- amorphous InGaZnO4 quenched at 270 K/ps, Ga atom (bonded to 4 O at 1.84 to 1.94 Å), sample 2, generated by quenching, no defect introduced: HSE06 on r2SCAN geometries (remark: such values missed their lab check; a learned potential made the glass; the sign means little, as η is near 1) quadrupole coupling C_Q of ⁷¹Ga 29.3 MHz